Computed values

Calculations on Ba2OTe in P4/nmm, tetragonal with r²SCAN+rVV10 yield a density of 4.83 g/cm³, an energy relative to competing phases of 257 meV per atom and an E_coh of 4.71 eV atom⁻¹.